At the r2SCAN+rVV10 level, CaCo4Sn2Sb10 [P1] shows a magnetic moment per atom of 0.00 μB per atom.
At the DFT-r2SCAN level, Hf4MoN2 [I4/mmm] shows a magnetic moment per atom of 0.00 μB per atom.